fluorinated m-HfO2(-111) (18.3 F/nm²), one impact of a neutral 25 eV Ar atom, incident along the normal, aimed at a point 0.1 Å from the highest atom, which is F, on a line that passes 0.08 Å from F 1.8 Å above the top and 0.69 Å from Hf at the top, slab at 0 K, depths below the host's highest atom, negative above it; r²SCAN molecular dynamics (remark: the total energy wasn't well conserved; one trajectory, not a mean); instantaneous projectile kinetic energy (t = 1.2 fs) 25.00 eV; instantaneous projectile kinetic energy (t = 7.1 fs) 24.85 eV; instantaneous projectile kinetic energy (t = 13.1 fs) 22.84 eV; instantaneous projectile kinetic energy (t = 19.9 fs) 10.86 eV; instantaneous projectile kinetic energy (t = 21.6 fs) 7.26 eV; instantaneous projectile kinetic energy (t = 55.3 fs) 0.37 eV
Si(100)-(2×1) with Cl-saturated dimers (1 Cl on each dimer Si), one impact of a neutral 15 eV Ar atom, incident along the normal, aimed at a point 0.1 Å from the middle of the widest gap between the top atoms, on a line that passes 1.90 Å from Si 1.2 Å below the top and 0.15 Å from Si 2.5 Å below the top, slab at 0 K, at the moment of the greatest force on the projectile; r²SCAN molecular dynamics (remark: the total energy wasn't well conserved; one trajectory, not a mean); E_kin of the projectile 3.28 eV
graphite cut parallel to the (0001) plane, one impact of a neutral 48 eV Ar atom, incident along the normal, aimed at a point 0.1 Å from the highest C atom, on a line that passes 0.10 Å from C at the top and 1.36 Å from C at the top, slab at 0 K, depths below the host's highest atom, negative above it; r²SCAN molecular dynamics (remark: one trajectory, not a mean); instantaneous projectile kinetic energy (t = 0.9 fs) 48.03 eV; instantaneous projectile kinetic energy (t = 5.1 fs) 47.79 eV; instantaneous projectile kinetic energy (t = 9.4 fs) 45.64 eV; instantaneous projectile kinetic energy (t = 14 fs) 36.06 eV; instantaneous projectile kinetic energy (t = 18.3 fs) 18.37 eV; instantaneous projectile kinetic energy (t = 20.5 fs) 9.83 eV
bare W(100), one impact of a neutral 25 eV He atom, incident along the normal, on a line that passes 0.77 Å from W at the top and 1.23 Å from W 1.5 Å below the top, slab at 0 K, depths below the host's highest atom, negative above it; r²SCAN molecular dynamics (remark: one trajectory, not a mean); instantaneous projectile kinetic energy (t = 0.4 fs) 24.97 eV; instantaneous projectile kinetic energy (t = 2.2 fs) 24.88 eV; instantaneous projectile kinetic energy (t = 4.1 fs) 24.67 eV; instantaneous projectile kinetic energy (t = 6 fs) 23.77 eV; instantaneous projectile kinetic energy (t = 8.1 fs) 14.14 eV; instantaneous projectile kinetic energy (t = 10.4 fs) 17.71 eV
initially bare Cu(111), after adding 9.1 Cl per nm², one impact of a neutral 25 eV Ar atom, incident along the normal, aimed at a point 0.1 Å from the middle of the widest gap between the top atoms, on a line that passes 0.09 Å from Cu 0.5 Å below the top and 1.39 Å from Cu 2.5 Å below the top, slab at 0 K, depths below the host's highest atom, negative above it; r²SCAN molecular dynamics (remark: one trajectory, not a mean); instantaneous projectile kinetic energy (t = 1.2 fs) 25.06 eV; instantaneous projectile kinetic energy (t = 7.1 fs) 25.02 eV; instantaneous projectile kinetic energy (t = 13 fs) 24.81 eV; instantaneous projectile kinetic energy (t = 19 fs) 23.78 eV; instantaneous projectile kinetic energy (t = 25.5 fs) 11.59 eV; instantaneous projectile kinetic energy (t = 28.3 fs) 1.88 eV
clean Pt(111), one impact of a neutral 6.8 eV Xe atom, angle to normal: 30°, impact parameters: 0.68 Å and 1.95 Å (two top-layer Pt atoms), slab temperature: 0 K, depth origin: topmost host atom, positive downward; r²SCAN molecular dynamics (remark: one trajectory, not a mean); instantaneous projectile kinetic energy (t = 132.2 fs) 1.81 eV; instantaneous projectile kinetic energy (t = 168.2 fs) 2.20 eV; instantaneous projectile kinetic energy (t = 204.2 fs) 2.30 eV; instantaneous projectile kinetic energy (t = 240.2 fs) 2.28 eV; instantaneous projectile kinetic energy (t = 276.2 fs) 2.24 eV; instantaneous projectile kinetic energy (t = 312.2 fs) 2.21 eV
rearranged a-Si3N4 slab with NH2 and NH species, one impact of a neutral 25 eV Ar atom, target at 0 K, bombarded at normal incidence, line of incidence 1.12 Å from N (4.2 Å below the surface) and 0.41 Å from Si (5.2 Å below), depth zero at the highest host atom, negative on the vacuum side; r²SCAN molecular dynamics (remark: the total energy wasn't well conserved; one trajectory, not a mean; a learned potential made the glass); instantaneous projectile kinetic energy (t = 1.2 fs) 25.01 eV; instantaneous projectile kinetic energy (t = 7.1 fs) 24.96 eV; instantaneous projectile kinetic energy (t = 13 fs) 24.76 eV; instantaneous projectile kinetic energy (t = 19 fs) 24.44 eV; instantaneous projectile kinetic energy (t = 25 fs) 24.07 eV; instantaneous projectile kinetic energy (t = 31.1 fs) 22.76 eV
two-dimensional MoS2 monolayer, one impact of a neutral 25 eV H atom, incident along the normal, aimed at a point 0.1 Å from the highest Mo atom, on a line that passes 1.77 Å from S at the top and 1.80 Å from S at the top, slab at 0 K, depths below the host's highest atom, negative above it; r²SCAN molecular dynamics (remark: one trajectory, not a mean); instantaneous projectile kinetic energy (t = 0.1 fs) 25.06 eV; instantaneous projectile kinetic energy (t = 1 fs) 25.05 eV; instantaneous projectile kinetic energy (t = 2 fs) 24.87 eV; instantaneous projectile kinetic energy (t = 2.9 fs) 24.55 eV; instantaneous projectile kinetic energy (t = 3.8 fs) 24.19 eV; instantaneous projectile kinetic energy (t = 5 fs) 1.46 eV
amorphous SiO2 with free OH at a surface density of 1.4 groups/nm², one impact of a neutral 50 eV Ar atom, incident at 30° from the normal, on a line that passes 1.84 Å from O 1.0 Å below the top and 1.53 Å from O 2.8 Å below the top, slab at 0 K, depths below the host's highest atom, negative above it; r²SCAN molecular dynamics (remark: one trajectory, not a mean; a learned potential made the glass); instantaneous projectile kinetic energy (t = 130.6 fs) 9.53 eV
clean Mo(110), one impact of a neutral 25 eV Cl atom, incidence along the surface normal, impact parameter 0.87 Å with respect to first-layer Mo and 0.84 Å with respect to Mo at 2.1 Å depth, surface temperature 0 K, depth counted downward from the top host atom; r²SCAN molecular dynamics (remark: one trajectory, not a mean); instantaneous projectile kinetic energy (t = 32.2 fs) 9.19 eV; instantaneous projectile kinetic energy (t = 42.2 fs) 7.94 eV; instantaneous projectile kinetic energy (t = 51 fs) 10.18 eV; instantaneous projectile kinetic energy (t = 59.6 fs) 9.61 eV; instantaneous projectile kinetic energy (t = 68.5 fs) 8.83 eV